DFT results

- bare a-Al<sub>2</sub>O<sub>3</sub>, reaction AlCl3* + NH3(g) → AlCl3(NH3)* at a top Al atom (originally bonded to 3 O), 1.11 nm² supercell: r2SCAN+rVV10 (remark: not checked against measurements; a state may be metastable; one patch of a glass that a learned potential made) reaction energy of the ligand's uptake -1.26 eV
- bare MgO(100) surface, reaction MgCl2* + NH3(g) → MgCl2(NH3)* at a top Mg atom (originally bonded to 5 O), 1.41 nm² supercell: rev-vdW-DF2//r2SCAN+rVV10 (remark: not checked against measurements; a state may be metastable) reaction energy of the ligand's uptake -0.74 eV
- bare monoclinic HfO2(-111), reaction Hf* + iPrOH(g) → Hf(OiPr)* + H* (on O) at a top Hf atom (originally bonded to 6 O), 1.31 nm² cell: RPBE//r2SCAN+rVV10 (remark: not checked against measurements) reaction energy of the ligand's uptake -0.48 eV
- amorphous GaF3, reaction Ga(acac)2* + F* + Sn(acac)2(g) → Ga(acac)3* + SnF(acac)(g) at a top Ga atom (originally bonded to 5 F), 1.39 nm² cell: r2SCAN+rVV10 (remark: not checked against measurements; a state may be metastable; crowded by its periodic images; one site of one small amorphous model) reaction energy of the ligand's uptake -0.01 eV
- fluorinated wurtzite ZnO(10-10) with 11.9 F/nm², reaction Zn* + en(g) → Zn(en)* (en = ethylenediamine) at a top Zn atom (originally bonded to 4 F and 1 O), 1.34 nm² supercell: HSE06-D3(BJ)//r2SCAN+rVV10 (remark: not checked against measurements; the surface is metastable, as it has a lower form) reaction energy of the ligand's uptake -1.91 eV
- ZrF<sub>4</sub> (β polymorph), (-111) surface, reaction Zr* + F* + HCl(g) → ZrCl* + HF(g) at a top Zr atom (originally bonded to 6 F), 1.80 nm² supercell: rev-vdW-DF2//r2SCAN+rVV10 (remark: not checked against measurements) reaction energy of the ligand's uptake 0.29 eV
- MgCl<sub>2</sub> (10-14) surface, reaction Mg(C2H5)* + Cl* + C2H6(g) → Mg(C2H5)2* + HCl(g) at a top Mg atom (originally bonded to 5 Cl), 1.56 nm² supercell: r2SCAN+rVV10 (remark: not checked against measurements) reaction energy of the ligand's uptake 2.98 eV
- ZnF<sub>2</sub> (110) surface, reaction Zn(HCOO)* + F* + HCOOH(g) → Zn(HCOO)2* + HF(g) at a top Zn atom (originally bonded to 5 F), 1.65 nm² supercell: r2SCAN+rVV10 (remark: not checked against measurements; a state may be metastable) reaction energy of the ligand's uptake -0.17 eV
- five-coordinate site of α-AlF<sub>3</sub>(01-12), reaction Al* + F* + Hacnac(g) → Al(acnac)* + HF(g) (acnac = 4-iminopent-2-en-2-olate) at a top Al atom (originally bonded to 5 F), 1.92 nm² supercell: HSE06-D3(BJ)//r2SCAN+rVV10 (remark: not checked against measurements) reaction energy of the ligand's uptake -1.00 eV
- fluorinated (010)-oriented beta-phase Ga<sub>2</sub>O<sub>3</sub>, fluorine areal density 11.6×10¹⁴ cm⁻², reaction Ga* + F* + SiI4(g) → GaI* + SiFI3(g) at a top Ga atom (originally bonded to 3 F and 2 O), 1.37 nm² supercell: r2SCAN+rVV10 (remark: not checked against measurements; the surface is metastable, as it has a lower form) reaction energy of the ligand's uptake -1.31 eV
- MgF<sub>2</sub> (110) surface, reaction Mg(CH3)* + F* + Al(CH3)3(g) → Mg(CH3)2* + AlF(CH3)2(g) at a top Mg atom (originally bonded to 5 F), 1.58 nm² supercell: rev-vdW-DF2//r2SCAN+rVV10 (remark: not checked against measurements; a state may be metastable) reaction energy of the ligand's uptake 1.46 eV
- fluorinated rutile SnO<sub>2</sub> (110) facet with 9.3 × 10¹⁴ F atoms/cm², reaction Sn* + F* + HCOOH(g) → Sn(HCOO)* + HF(g) at a top Sn atom (originally bonded to 5 O and 1 F), 1.29 nm² supercell: r2SCAN+rVV10 (remark: not checked against measurements; a state may be metastable; sensitive to the slab's thickness) reaction energy of the ligand's uptake 0.10 eV